Calculated properties

Q: What does PBEsol give for a (10-11)-oriented rhombohedral Mg₄Au₂In surface (R-3m) (4.0 Å thin film)?
A: The theoretical energy gap is 0.0 eV.